Computed values

Au2Ni (I4/mmm) | GGA-PBEsol (remark: doubtful: it relaxed to a cell whose proportions differ from the given one's by over 8%) | calculated E_gap 0.00 eV
Al5As4P (I-4) | PET-OMAD-S (machine-learned potential) | bulk modulus B_0 70 GPa